Computed values

At the r2SCAN meta-GGA level, Ti3FeO6 in Cmc21 shows an absorption edge at α = 10 μm⁻¹ of 0.579 eV, a spectral reflectance at 589 nm of 22.46 %, a n at 589 nm of 2.048, an extinction coefficient at 589 nm of 1.129, a n at 193 nm of 2.627 and an extinction coefficient at 193 nm of 1.464.
At the SevenNet-0 (machine-learned potential) level, ordered CdS₀.₅Se₀.₅ in C2/m shows a volume per atom of 22.3 A^3/atom.
According to r2SCAN+D4, C₅H₄N₂O₃Se₂ in P-1 has a ΔEf of -0.36 eV atom⁻¹.
According to HSE06 hybrid DFT, K₂CaSe₂ in P-3m1 (biaxially strained by -0.8% in the (10-10) plane) has a unit-cell parameter c of 8.077 angstrom, a volumetric mass density of 2.899 g/cm³, a mean nearest-neighbour distance of 3.089 angstrom, a shortest Ca–neighbor distance in the first coordination shell of 3.128 angstrom, a longest Ca bond length in the first coordination shell of 3.175 angstrom and a strain perpendicular to the (10-10) plane of 0.810 %.
At the GGA-PBEsol level, Zn₂Cd₃Se₂Te₃ in R3m (strained +6.75% in shear between [1-100] and [0001]) shows a calculated energy gap of 0.29 eV.
At the r2SCAN meta-GGA level, HgGaSe2 in I4/mcm (at 6 GPa) shows a lattice parameter a of 7.482 angstrom, a volumetric mass density of 8.240 g/cm³, a mean nearest-neighbour distance of 2.577 angstrom, a longest Hg bond length in the first coordination shell of 3.163 angstrom and a change in cell volume of -12.86 %.
According to r2SCAN meta-GGA, YCo2Si2 in I4/mmm has a density of states N(E) averaged over approximately EF ± 0.2 eV of 0.474 states/eV per atom.
According to MACE-MPA-0 (machine-learned potential), GaMoTi₄ in P4/mcc has a C11 of 97.16 GPa, a C12 of 120.8 GPa, a C13 of 88.72 GPa, a C33 of 140.3 GPa and a C44 of 15.02 GPa.